Simulation summary

r2SCAN predicts that Hf<sub>6</sub>PtAl<sub>2</sub> (space group P-62m) (ε<sub>biax</sub> = -2% in the (11-20) plane) has an electronic density of states near the Fermi level (within about 0.2 eV) of 0.714 states/eV per atom, a strain-induced change in total energy of 11.87 meV/atom and an avg. in-plane stress (+ = tension) of -4.868 GPa. PBEsol gives Sc3Te2Se (space group P-3m1) (-4.5% uniaxial strain along [0001], other dimensions held) an electronic density of states near the Fermi level (within about 0.2 eV) of 0.650 states/eV per atom, a strain-induced change in total energy of 15.48 meV/atom and a σ (uniaxial, tension positive) of -5.047 GPa. vdW-DF predicts that CaPt<sub>3</sub>ZnAl (space group P2/m) has an electronic density of states near the Fermi level (within about 0.2 eV) of 0.354 states/eV per atom. r2SCAN gives AgTlGeH6 (space group P312) an electronic density of states near the Fermi level (within about 0.2 eV) of 0.069 states/eV per atom. r2SCAN gives TiMo<sub>2</sub>TaSi<sub>4</sub> (space group Pmm2) (under uniaxial strain of +3% in the [010] direction, other dimensions fixed) an electronic density of states near the Fermi level (within about 0.2 eV) of 0.435 states/eV per atom, a strain-induced change in total energy of 14.66 meV/atom and a σ (uniaxial, tension positive) of 10.14 GPa. r2SCAN predicts that Mg3RhCd2 (space group P4/mmm) (on the lattice of Mg3RhAg2) has an electronic density of states near the Fermi level (within about 0.2 eV) of 0.292 states/eV per atom. PBEsol predicts that Ir<sub>2</sub>GaAl (space group P4/mmm) has an electronic density of states near the Fermi level (within about 0.2 eV) of 0.415 states/eV per atom, a Fermi velocity averaged over the Fermi surface of 3.260 10⁵ m/s, a G<sub>H</sub> of 66.90 GPa, an E<sub>VRH</sub> of 184.2 GPa, a single-crystal elastic constant C11 of 290.6 GPa and a single-crystal elastic constant C12 of 231.1 GPa. PBEsol gives TiZrGe (space group I4/mmm) (at the lattice parameters of TiVGe) an electronic density of states near the Fermi level (within about 0.2 eV) of 0.440 states/eV per atom, a polarization-averaged intraband plasma energy of 4.822 eV, a basal-plane Drude plasma energy ħω_p of 5.315 eV, an intraband plasma energy for polarisation parallel to the c axis of 3.642 eV, a directionally averaged resistivity–mean free path product of 12.41 10⁻¹⁶ Ω m² and an ab-plane ρ × λ of 10.77 10⁻¹⁶ Ω m². HSEsol gives ZrNbW<sub>2</sub>Ge<sub>2</sub> (space group P4mm) (at the lattice parameters of ZrNbV<sub>2</sub>Ge<sub>2</sub>) an electronic density of states near the Fermi level (within about 0.2 eV) of 0.375 states/eV per atom. HSE06 gives V2InN (space group P63/mmc) (on the lattice of Ti2InN) an electronic density of states near the Fermi level (within about 0.2 eV) of 0.628 states/eV per atom. WC predicts that BaInAlGe<sub>2</sub> (space group P3m1) has an electronic density of states near the Fermi level (within about 0.2 eV) of 0.149 states/eV per atom. PBEsol predicts that Bi<sub>3</sub>Sb<sub>2</sub>S (space group P-3m1) has an electronic density of states near the Fermi level (within about 0.2 eV) of 0.545 states/eV per atom, a G<sub>H</sub> of 18.54 GPa, an E<sub>VRH</sub> of 50.53 GPa, a single-crystal elastic constant C11 of 93.56 GPa, a single-crystal elastic constant C12 of 52.66 GPa and a single-crystal elastic constant C13 of 50.00 GPa.